First-principles data

Compound & Space group & System & Theory & Remark & Result \\
\hline
non-crystalline InGaZnO$_{4}$ & - & Zn atom (neighbours O at 1.88, 1.98 and 2.06 Å; H at 1.71 Å; nearest metal Ga at 2.81 Å; 1.71 Å from the defect) at an O vacancy holding one H (charge +1; as H on metal; the missing O was bonded to 1 Ga and 2 Zn; nearest metals Zn at 1.9 Å, Zn at 2.1 Å, Ga at 2.1 Å, Zn at 2.8 Å and In at 3.3 Å) & HSE06 ΔSCF on r²SCAN geometries & not checked against measurements; a learned potential made the glass; includes a lasting rearrangement of the glass; without the cell's charged background, about 0.2 eV higher per unit of positive charge & ΔBE(Zn 2p) relative to the Zn mean in the defect-free film 0.37 eV \\
non-crystalline In–Ga–Zn oxide with [In]:[Ga]:[Zn] = 1:1:4 & - & Zn atom (neighbours O at 1.91, 2.05, 2.05 and 2.07 Å; nearest metal Ga at 2.68 Å; 2.16 Å from the defect) at an O vacancy (charge +2; the missing O was bonded to 4 Zn; nearest metals Zn at 2.0 Å, Zn at 2.1 Å, Zn at 2.2 Å, Zn at 2.8 Å and Zn at 3.3 Å) & r²SCAN ΔSCF & not checked against measurements; a learned potential made the glass; without the cell's charged background, about 0.2 eV higher per unit of positive charge & ΔBE(Zn 2p) relative to the Zn mean in the defect-free film 0.44 eV \\
amorphous ternary oxide containing indium and zinc in a mole ratio of 1 to 2 & - & Zn atom (with a share of the trapped electrons; neighbours O at 1.86, 1.87 and 1.95 Å; nearest metal Zn at 3.09 Å; 2.55 Å from the defect) at an O vacancy (charge 0; the missing O was bonded to 1 In and 3 Zn; nearest metals In at 1.3 Å, Zn at 1.7 Å, Zn at 2.4 Å, Zn at 2.6 Å and Zn at 3.5 Å) & LAK ΔSCF on r²SCAN geometries & not checked against measurements; a learned potential made the glass & ΔBE(Zn 2p) relative to the Zn mean in the defect-free film 0.18 eV \\
non-crystalline In–Ga–Zn oxide with [In]:[Ga]:[Zn] = 1:3:2 & - & Zn atom (with a share of the trapped electrons; neighbours O at 1.92, 1.92 and 1.98 Å; nearest metal Ga at 2.51 Å; 4.36 Å from the defect) at an O vacancy holding one H (charge -1; as H on metal; the missing O was bonded to 2 In, 1 Ga and 1 Zn; nearest metals In at 2.0 Å, In at 2.2 Å, Ga at 2.2 Å, Zn at 2.3 Å and Ga at 3.5 Å) & LAK ΔSCF on r²SCAN geometries & not checked against measurements; a learned potential made the glass; metals trap two of the electrons, and in HSE06 such forms are almost never as stable as charge +1; without the cell's charged background, about 0.2 eV higher per unit of positive charge & ΔBE(Zn 2p) relative to the Zn mean in the defect-free film 0.19 eV \\
non-crystalline In–Ga–Zn oxide with [In]:[Ga]:[Zn] = 1:2:1 & - & Zn atom (neighbours O at 1.94, 1.97, 2.15 and 2.43 Å; H at 1.66 Å; nearest metal Zn at 2.97 Å; 1.66 Å from the defect) at an O vacancy holding one H (charge -1; as H on metal; the missing O was bonded to 1 In, 1 Ga and 1 Zn; nearest metals In at 2.0 Å, Zn at 2.1 Å, Ga at 2.6 Å, Ga at 3.2 Å and Zn at 3.5 Å) & HSE06 ΔSCF on r²SCAN geometries & not checked against measurements; a learned potential made the glass; metals trap two of the electrons, and in HSE06 such forms are almost never as stable as charge +1; includes a lasting rearrangement of the glass; without the cell's charged background, about 0.2 eV higher per unit of positive charge & ΔBE(Zn 2p) relative to the Zn mean in the defect-free film 0.23 eV \\
amorphous In-Zn oxide (In:Zn = 1:5) & - & Zn atom (neighbours O at 1.92, 2.00 and 2.06 Å; H at 1.63 Å; nearest metal Zn at 2.58 Å; 1.63 Å from the defect) at an O vacancy holding one H (charge +1; as H on metal; the missing O was bonded to 4 Zn; nearest metals Zn at 1.9 Å, Zn at 2.0 Å, Zn at 2.0 Å, Zn at 2.8 Å and Zn at 3.1 Å) & LAK ΔSCF on r²SCAN geometries & not checked against measurements; a learned potential made the glass; without the cell's charged background, about 0.2 eV higher per unit of positive charge & ΔBE(Zn 2p) relative to the Zn mean in the defect-free film 0.50 eV \\
non-crystalline In–Ga–Zn oxide with [In]:[Ga]:[Zn] = 3:1:1 & - & Zn atom (neighbours O at 1.96, 2.03, 2.03 and 2.04 Å; nearest metal Zn at 3.12 Å), pristine structure from quench run 4 & r²SCAN ΔSCF & not checked against measurements; a learned potential made the glass & ΔBE(Zn 2p) relative to the Zn mean in the defect-free film 0.10 eV \\
non-crystalline In–Ga–Zn oxide with [In]:[Ga]:[Zn] = 2:1:2 & - & Zn atom (with a share of the trapped electrons; neighbours O at 1.94, 2.01 and 2.03 Å; nearest metal In at 2.53 Å; 4.33 Å from the defect) at interstitial H (charge -1; as a hydroxyl; nearest metals Zn at 2.6 Å, In at 2.7 Å, In at 2.7 Å, Zn at 2.9 Å and In at 2.9 Å) & LAK ΔSCF on r²SCAN geometries & not checked against measurements; a learned potential made the glass; it may ionize in a larger cell; metals trap two of the electrons, and in HSE06 such forms are almost never as stable as charge +1; without the cell's charged background, about 0.2 eV higher per unit of positive charge & ΔBE(Zn 2p) relative to the Zn mean in the defect-free film -0.69 eV \\
non-crystalline In–Ga–Zn oxide with [In]:[Ga]:[Zn] = 2:1:1 & - & Zn atom (neighbours O at 1.95, 1.99, 2.03 and 2.46 Å; H at 1.70 Å; nearest metal Zn at 2.92 Å; 1.7 Å from the defect) at an O vacancy holding one H (charge +1; as H on metal; the missing O was bonded to 1 In, 1 Ga and 2 Zn; nearest metals In at 1.9 Å, Zn at 2.0 Å, Zn at 2.1 Å, Ga at 2.2 Å and Ga at 3.6 Å) & r²SCAN ΔSCF & not checked against measurements; a learned potential made the glass; without the cell's charged background, about 0.2 eV higher per unit of positive charge & ΔBE(Zn 2p) relative to the Zn mean in the defect-free film 0.18 eV \\
amorphous ternary oxide containing indium and zinc in a mole ratio of 1 to 1 & - & metal atom (of those within 4 Å) whose 1s level changes most at interstitial H (charge +1) & r²SCAN ΔSCF & not checked against measurements; a learned potential made the glass; without the cell's charged background, about 0.2 eV higher per unit of positive charge; some sites aren't minima in HSE06; some sites include a lasting rearrangement of the glass & ΔE$_{B}$(Zn 2p) relative to the Zn average in the defect-free film (mean of 7 sites where the atom is Zn) 0.18 eV; minimum Zn 2p core-level binding-energy shift over 7 Zn sites (relative to the Zn mean in the defect-free film) -0.21 eV; highest zinc 2p binding-energy shift among the 7 sites occupied by zinc, with that element's mean in the defect-free film taken as zero 0.56 eV \\
amorphous In-Ga-Zn oxide (In:Ga:Zn = 4:2:3) & - & Zn atom (with a share of the trapped electrons; neighbours O at 1.91, 1.91 and 2.11 Å; nearest metal In at 2.70 Å; 3.77 Å from the defect) at interstitial H (charge -1; as a hydroxyl; nearest metals In at 2.4 Å, In at 2.5 Å, Ga at 2.9 Å, Ga at 2.9 Å and In at 3.1 Å) & LAK ΔSCF on r²SCAN geometries & not checked against measurements; a learned potential made the glass; it may ionize in a larger cell; metals trap two of the electrons, and in HSE06 such forms are almost never as stable as charge +1; includes a lasting rearrangement of the glass; without the cell's charged background, about 0.2 eV higher per unit of positive charge & ΔBE(Zn 2p) relative to the Zn mean in the defect-free film -0.40 eV \\
rutile SnO2 & P42/mnm & Zn on Sn's site next to a vacancy of O, charge 0, atom: Zn with 5 O at 1.96 to 2.10 Å, part of the defect & PBEsol ΔSCF on r²SCAN geometries & such values missed their lab check, which had only other elements & Zn 2p core-level shift with respect to Zn_Sn in the -2 charge state 1.14 eV \\
amorphous ternary oxide containing indium and zinc in a mole ratio of 1 to 3 & - & Zn atom (neighbours O at 1.95, 1.97, 2.03 and 2.04 Å; nearest metal Zn at 2.87 Å), pristine structure from quench run 1 & r²SCAN ΔSCF & not checked against measurements; a learned potential made the glass & ΔBE(Zn 2p) relative to the Zn mean in the defect-free film 0.17 eV \\
wurtzite zinc(II) oxide & - & pair made of a Mg-on-Zn substitution and the H interstitial, charge +1, atom: Zn with 4 O at 1.90 to 2.26 Å and 3 Zn at 2.73 to 2.74 Å, 2.1 Å from the defect & HSE06 ΔSCF on r²SCAN geometries & such values missed their lab check, which had only other elements & Zn 2p core-level binding energy shift from the defect-free crystal 1.11 eV \\
amorphous In-Ga-Zn oxide (In:Ga:Zn = 5:1:3) & - & Zn atom (neighbours O at 1.94, 1.94, 1.96 and 2.04 Å; nearest metal Zn at 2.97 Å), defect-free, quenched sample 2 & r²SCAN ΔSCF & not checked against measurements; a learned potential made the glass & ΔBE(Zn 2p) relative to the Zn mean in the defect-free film -0.18 eV \\
amorphous In-Ga-Zn oxide (In:Ga:Zn = 1:3:6) & - & Zn atom (neighbours O at 1.95, 2.02, 2.13 and 2.32 Å; H at 1.62 Å; nearest metal Ga at 2.76 Å; 1.62 Å from the defect) at an O vacancy holding one H (charge -1; as H on metal; the missing O was bonded to 2 Ga and 1 Zn; nearest metals Ga at 1.8 Å, Zn at 2.0 Å, Ga at 2.4 Å, Zn at 2.5 Å and Zn at 3.1 Å) & HSE06 ΔSCF on r²SCAN geometries & not checked against measurements; a learned potential made the glass; it may ionize in a larger cell; metals trap two of the electrons, and in HSE06 such forms are almost never as stable as charge +1; without the cell's charged background, about 0.2 eV higher per unit of positive charge & ΔBE(Zn 2p) relative to the Zn mean in the defect-free film -0.06 eV \\
non-crystalline In–Ga–Zn oxide with [In]:[Ga]:[Zn] = 2:2:1 & - & Zn atom (neighbours O at 1.96, 2.01, 2.02, 2.15 and 2.23 Å; nearest metal Ga at 2.89 Å), pristine structure from quench run 3 & LAK ΔSCF on r²SCAN geometries & not checked against measurements; a learned potential made the glass & ΔBE(Zn 2p) relative to the Zn mean in the defect-free film 0.03 eV \\
amorphous ternary oxide containing indium and zinc in a mole ratio of 5 to 1 & - & Zn atom (neighbours O at 1.95, 1.98, 2.06 and 2.17 Å; nearest metal Zn at 2.72 Å; 2.54 Å from the defect) at an O vacancy (charge +2; the missing O was bonded to 3 In and 1 Zn; nearest metals Zn at 2.5 Å, In at 2.6 Å, In at 2.7 Å, In at 2.7 Å and In at 3.0 Å) & HSE06 ΔSCF on r²SCAN geometries & not checked against measurements; a learned potential made the glass; without the cell's charged background, about 0.2 eV higher per unit of positive charge & ΔBE(Zn 2p) relative to the Zn mean in the defect-free film 0.93 eV \\
amorphous ternary oxide containing gallium and zinc in a mole ratio of 1 to 2 & - & Zn atom (neighbours O at 1.91, 1.91 and 2.03 Å; H at 1.71 Å; nearest metal Zn at 2.61 Å; 1.71 Å from the defect) at an O vacancy holding two H (charge 0; as two H on metals; the missing O was bonded to 1 Ga and 3 Zn; nearest metals Zn at 1.6 Å, Ga at 1.9 Å, Zn at 1.9 Å, Zn at 3.0 Å and Zn at 3.2 Å) & r²SCAN ΔSCF & not checked against measurements; a learned potential made the glass & ΔBE(Zn 2p) relative to the Zn mean in the defect-free film -0.38 eV \\
a-Al$_{2}$O$_{3}$/a-InGaZnO$_{4}$ stack & - & Zn atom (bonded to 5 O at 2.03 to 2.30 Å; 7.1 Å into the amorphous InGaZnO4 from the interface) in a stack & HSE06 ΔSCF & atoms' shifts narrowly missed their lab check; one small model of the interface & Zn 2p core-level shift with respect to the mean binding energy in the a-InGaZnO$_{4}$ interior 0.34 eV \\
non-crystalline In–Ga–Zn oxide with [In]:[Ga]:[Zn] = 5:1:6 & - & Zn atom (neighbours O at 1.96, 1.99 and 2.01 Å; H at 1.75 Å; nearest metal Zn at 3.23 Å; 1.75 Å from the defect) at an O vacancy holding one H (charge +1; as H on metal; the missing O was bonded to 1 In, 1 Ga and 2 Zn; nearest metals Zn at 1.9 Å, In at 2.0 Å, Ga at 2.9 Å, Zn at 3.5 Å and Zn at 3.6 Å) & LAK ΔSCF on r²SCAN geometries & not checked against measurements; a learned potential made the glass; includes a lasting rearrangement of the glass; without the cell's charged background, about 0.2 eV higher per unit of positive charge & ΔBE(Zn 2p) relative to the Zn mean in the defect-free film 0.16 eV \\
non-crystalline In–Ga–Zn oxide with [In]:[Ga]:[Zn] = 3:1:2 & - & nearest metal to an H on metal at an O vacancy holding one H (charge -1; with two electrons trapped on metals) & r²SCAN ΔSCF & not checked against measurements; a learned potential made the glass; without the cell's charged background, about 0.2 eV higher per unit of positive charge; some sites may ionize in a larger cell; most sites are probably less stable than at charge +1 & ΔE$_{B}$(Zn 2p) relative to the Zn average in the defect-free film (mean of 4 sites where the atom is Zn) 0.27 eV; minimum Zn 2p core-level binding-energy shift over 4 Zn sites (relative to the Zn mean in the defect-free film) 0.14 eV; highest zinc 2p binding-energy shift among the 4 sites occupied by zinc, with that element's mean in the defect-free film taken as zero 0.49 eV \\
amorphous ternary oxide containing gallium and zinc in a mole ratio of 1 to 5 & - & Zn atom (neighbours O at 1.96, 2.03, 2.04 and 2.07 Å; nearest metal Zn at 3.05 Å; 2.4 Å from the defect) at interstitial H (charge +1; as a hydroxyl; nearest metals Zn at 2.4 Å, Zn at 2.4 Å, Zn at 2.6 Å, Zn at 2.8 Å and Zn at 2.8 Å) & HSE06 ΔSCF on r²SCAN geometries & not checked against measurements; a learned potential made the glass; includes a lasting rearrangement of the glass; without the cell's charged background, about 0.2 eV higher per unit of positive charge & ΔBE(Zn 2p) relative to the Zn mean in the defect-free film 0.68 eV \\
a-HfO$_{2}$/a-InGaZnO$_{4}$ stack & - & Zn atom (bonded to 4 O at 1.89 to 2.14 Å; 2.4 Å from the defect's centre; 6.8 Å into the amorphous InGaZnO4 from the interface) at an O vacancy (charge +2; 6.5 Å into the amorphous InGaZnO4 from the interface) in a stack & HSE06 ΔSCF & atoms' shifts narrowly missed their lab check; one small model of the interface & ΔE$_{B}$(Zn 2p) referenced to the average line position inside the a-InGaZnO$_{4}$ layer without the defect 1.04 eV \\